Computed values

When Ag (space group Fm3̄m) ([110] tensile deformation with full transverse and shear relaxation) is calculated with DFT (r2SCAN), the distance between the Ag-Ag neighbours that the load stretches most (at 7.5% tensile strain) is 3.121 Å, the distance between the Ag-Ag neighbours that the load stretches most (at 8.8% tensile strain) is 3.157 Å and the distance between the Ag-Ag neighbours that the load stretches most (at 10% tensile strain) is 3.194 Å.